HfO<sub>2</sub> (Pmn2<sub>1</sub>) | r²SCAN | average on-site force constant of Hf: 365 N/m | average on-site force constant of O: 230 N/m